Computed values

Task: estimate the r²SCAN+rVV10 result for the reaction Si-N + HCl → Si-Cl + H-N of one molecule with one Si-N bond in amorphous SiOCN with 11% H (modelled as Si40O40N18C10H14) (at one 1.74 Å bond picked as typical, with the attacked Si bonded to 3 O and 1 N, and the leaving N to 1 H and 2 Si at angles of 107° and 139° to the bond, before the molecule comes) (remark: the glass is a bond-switching model).
Answer: Bader charge of the attacked Si 3.22 e and Bader charge of the leaving N -1.96 e

Q: What does r²SCAN+rVV10 give for the reaction Si-O + NH3 → Si-NH2 + H-O of one molecule with one Si-O bond in amorphous silicon oxycarbide with 9% C and no H (modelled as Si42C10O64) (at one 1.68 Å bond picked for a low transition state and for a low product, with the attacked Si bonded to 3 O and 1 C, and the leaving O to 2 Si at an angle of 125° to the bond, at the transition state) (remark: the glass is a bond-switching model)?
A: The Bader charge of the attacked Si is 3.05 e, the Bader charge of the leaving O is -1.54 e, the Bader charge of the molecule's N is -1.49 e and the Bader charge of the transferred H is 0.57 e.

Task: estimate the r²SCAN+rVV10 result for the reaction Si-O + H2O → Si-OH + H-O of one molecule with one Si-O bond in amorphous SiO2 of ordinary density, built by bond switching (at one 1.6 Å bond picked as typical, with the attacked Si bonded to 4 O, and the leaving O to 2 Si at an angle of 156° to the bond, in the product) (remark: the glass is a bond-switching model).
Answer: Bader charge of the attacked Si 3.26 e, Bader charge of the leaving O -1.44 e, Bader charge of the molecule's O -1.45 e and Bader charge of the transferred H 0.65 e

Task: estimate the r²SCAN+rVV10 result for the reaction Si-N + HF → Si-F + H-N of one molecule with one Si-N bond in hydrogenated amorphous silicon nitride (SiN:H) with 20% H (modelled as Si44N62H26) (at one 1.79 Å bond picked for a low transition state, with the attacked Si bonded to 1 H and 3 N, and the leaving N to 1 H and 2 Si at angles of 109° and 136° to the bond, in the product) (remark: the glass is a bond-switching model; the molecule falls apart with no barrier).
Answer: Bader charge of the attacked Si 3.05 e, Bader charge of the leaving N -1.60 e, Bader charge of the molecule's F -0.88 e and Bader charge of the transferred H 0.44 e

Task: estimate the r²SCAN+rVV10 result for the reaction Si-H + H2 → Si-H + H2 of one molecule with one Si-H bond in hydrogenated a-Si containing 10 atomic percent hydrogen (represented by H12Si108) (at one 1.5 Å bond picked as typical, with the attacked Si bonded to H at 1.50, Si at 2.33, Si at 2.35 and Si at 2.48 Å, and the leaving H to 1 Si, before the molecule comes) (remark: a learned potential made the glass).
Answer: Bader charge of the attacked Si 0.65 e and Bader charge of the leaving H -0.62 e

Q: What does r²SCAN+rVV10 give for the reaction Si-N + NH3 → Si-NH2 + H-N of one molecule with one Si-N bond in non-crystalline Hf2Si2O5N2 (at one 1.7 Å bond picked as typical, with the attacked Si bonded to 2 O and 2 N, and the leaving N to 3 Si at angles of 122° and 123° to the bond, with the molecule beside it, before it reacts) (remark: a learned potential made the glass; other bonds change too)?
A: The Bader charge of the attacked Si is 3.18 e, the Bader charge of the leaving N is -2.33 e, the Bader charge of the molecule's N is -1.30 e and the Bader charge of the transferred H is 0.45 e.

Q: What does r²SCAN+rVV10 give for the reaction Si-N + HF → Si-F + H-N of one molecule with one Si-N bond in amorphous SiCN:H with a hydrogen content of 21 at.% (simulation cell Si46N32C26H28) (at one 1.77 Å bond picked for a low transition state, with the attacked Si bonded to 1 H and 3 N, and the leaving N to 3 Si at angles of 113° and 116° to the bond, with the molecule beside it, before it reacts) (remark: the glass is a bond-switching model)?
A: The Bader charge of the attacked Si is 2.98 e, the Bader charge of the leaving N is -2.24 e, the Bader charge of the molecule's F is -0.80 e and the Bader charge of the transferred H is 0.66 e.

Task: estimate the r²SCAN+rVV10 result for the reaction Si-O + HF → Si-F + H-O of one molecule with one Si-O bond in Si32P4O74 model of phosphosilicate glass with one phosphorus atom per eight silicon atoms (at one 1.63 Å bond picked for a low product, with the attacked Si bonded to 4 O, and the leaving O to 2 Si at an angle of 156° to the bond, before the molecule comes) (remark: the glass is a bond-switching model).
Answer: Bader charge of the attacked Si 3.27 e and Bader charge of the leaving O -1.64 e

Q: What does r²SCAN+rVV10 give for the reaction Si-O + HCl → Si-Cl + H-O of one molecule with one Si-O bond in fluorinated silicate glass (SiOF) containing 7 at.% F (Si36F8O68 cell) (at one 1.62 Å bond picked for a low product, with the attacked Si bonded to 1 F and 3 O, and the leaving O to 2 Si at an angle of 135° to the bond, with the molecule beside it, before it reacts) (remark: the glass is a bond-switching model)?
A: The Bader charge of the attacked Si is 3.28 e, the Bader charge of the leaving O is -1.63 e, the Bader charge of the molecule's Cl is -0.30 e and the Bader charge of the transferred H is 0.32 e.

Task: estimate the r²SCAN+rVV10 result for the reaction Si-CH3 + H2O → Si-OH + CH4 of one molecule with one Si-CH3 bond in hydrogenated amorphous silicon carbonitride (SiCN:H) with 39% H (modelled as Si36N22C28H54) (at one 1.86 Å bond picked as typical, with the attacked Si bonded to 2 N and 2 C, and the leaving C to 3 H and 1 Si at angles of 110°, 110° and 113° to the bond, before the molecule comes) (remark: the glass is a bond-switching model).
Answer: Bader charge of the attacked Si 2.97 e and Bader charge of the leaving C -0.70 e

Task: estimate the r²SCAN+rVV10 result for the reaction Si-CH3 + NH3 → Si-NH2 + CH4 of one molecule with one Si-CH3 bond in porous organosilicate glass (SiCOH) with two methyl groups to three Si (modelled as Si27C18O45H54) (at one 1.84 Å bond picked for a low transition state and for a low product, with the attacked Si bonded to 3 O and 1 C, and the leaving C to 3 H and 1 Si at angles of 111°, 111° and 111° to the bond, with the molecule beside it, before it reacts) (remark: the glass is a bond-switching model).
Answer: Bader charge of the attacked Si 3.15 e, Bader charge of the leaving C -0.78 e, Bader charge of the molecule's N -1.20 e and Bader charge of the transferred H 0.40 e

Task: estimate the r²SCAN+rVV10 result for the reaction Si-O + H2 → Si-H + H-O of one molecule with one Si-O bond in non-crystalline Si2N2O (after reaction at a single site chosen for low TS energy (bond length 1.64 Å, attacked Si bound to 1 O and 3 N, leaving O bound to 2 Si at 115° to the reacting bond)) (remark: a learned potential made the glass; the attacked bond doesn't fully break).
Answer: Bader charge of the attacked Si 3.05 e, Bader charge of the leaving O -1.57 e, Bader charge of the molecule's attacking H -0.69 e and Bader charge of the transferred H 0.68 e